{"compound": "Mg3Zn16AlO(OH)20F19", "space_group": "P1", "method": "r²SCAN", "volumetric mass density [g/cc]": 4.37}
{"compound": "Na2HfMoO6 (sodium hafnium molybdenum oxide)", "space_group": "P-31c", "method": "r²SCAN", "net spin moment [μB per atom]": 0.00}
{"compound": "4H-SiC", "space_group": "P6_3mc", "method": "G0W0@r²SCAN", "calculated electronic energy gap E_g in the G0W0 approximation [eV]": 3.47, "experimental value": "band gap 3.26 eV (4H, below 5 K)"}
{"compound": "Ni8Cu3Ga4Sn2Ge2", "space_group": "Pm", "method": "r²SCAN", "volumetric mass density [g/cc]": 8.40, "E_compound − E_competing phases [meV/atom]": 30, "cohesive energy [eV atom⁻¹]": 4.17}
{"compound": "Ba7Hf4O13(O2)2", "space_group": "C2/c", "method": "r²SCAN+rVV10", "shear modulus G [GPa]": 75, "E [GPa]": 189}
{"compound": "Ge2Ta9S6", "space_group": "P-62m", "method": "r²SCAN", "net spin moment [μB per atom]": 0.00}
{"compound": "α-Ga2O3", "space_group": "R-3c", "system": "(0001) surface", "method": "r²SCAN", "surface energy γ [J m-2]": 1.23}
{"compound": "Hf2Sn4Ta2O13", "space_group": "P1", "method": "r²SCAN", "volumetric mass density [g/cc]": 7.56, "cohesive energy [eV atom⁻¹]": 6.36}
{"compound": "La2CuPd5S8 (lanthanum copper palladium sulfide)", "space_group": "Pmmm", "method": "GGA-PBEsol", "volumetric mass density [g/cc]": 6.32, "density of states at the Fermi level [per eV per atom]": 0.24}
{"compound": "TiCoRu2B (titanium cobalt ruthenium boride)", "space_group": "P4/mbm", "method": "r²SCAN", "E_form [eV atom⁻¹]": -0.49}
{"compound": "CuMg(OH)3", "space_group": "P2_12_12_1", "method": "r²SCAN+U+rVV10", "net spin moment [μB per atom]": 0.00}
{"compound": "MgNiTi3SnO10", "space_group": "P2/m", "method": "HSE", "site magnetic moment (max.) [μ_B]": 1.70, "μ_0M [T]": 0.00, "min(E_non-FM) − E_FM [meV per magnetic atom]": -2}
{"compound": "Pb2ZrO6 (lead zirconium oxide)", "space_group": "P2_1/c", "method": "HSE", "calculated minimum vertical gap between the valence and conduction bands [eV]": 1.54, "bandgap calculated with spin–orbit coupling (SOC) [eV]": 1.57}
{"compound": "Tb-Cu-Cd compound TbCu4Cd", "space_group": "F-43m", "system": "(331) facet", "method": "r²SCAN", "surface energy γ [J m-2]": 1.58}
{"compound": "KGdCu8Mg2Si4Te4Se12", "space_group": "Pm", "method": "r²SCAN", "remark": "the magnetic order is undecided", "net spin moment [μB per atom]": 0.22}
{"compound": "BaMg3Ga2Ge2O10ClF", "space_group": "P2_1", "method": "r²SCAN", "volumetric mass density [g/cc]": 4.38, "E_compound − E_competing phases [meV/atom]": 20, "cohesive energy [eV atom⁻¹]": 5.10}